Calculated properties

| compound | case | functional | remark | quadrupole coupling C_Q of ¹⁷O [MHz] | field-gradient asymmetry η |
|---|---|---|---|---|---|
| InGaZnO₄ in a low-density amorphous state at 5.24 g/cm³ | O atom (bonded to 2 Ga at 1.76 to 1.79 Å), defect-free, melt-quenched sample 3 | r2SCAN | such values missed their lab check; a learned potential made the glass | -5.42 | 0.64 |